DFT results

crystal  space group  theory  result
Ga3Hg2Cu3Ge4Te16  P2  r²SCAN  lattice thermal conductivity along the a axis at 300 K from the Boltzmann transport equation with r2SCAN 1.44 W m-1 K-1; phonon thermal conductivity along b at 300 K from r²SCAN Boltzmann transport calculations 0.67 W m-1 K-1; κph ∥ c (300 K, BTE, r2SCAN) 1.46 W m-1 K-1; Λ at κ_cum/κL = 0.5 (r2SCAN phonon BTE, 300 K) 41.1 nm; direction-averaged phonon thermal conductivity of the isotopically pure crystal at 300 K from the Boltzmann transport equation with r2SCAN 1.21 W m-1 K-1; four-phonon scattering rate of heat-carrying phonons normalized to their total rate at 300 K (Boltzmann equation, r2SCAN functional) 15.3 %
SrPt2AuO6 (strontium platinum gold oxide)  Cmmm  r²SCAN  net spin moment 0.00 Bohr magnetons per atom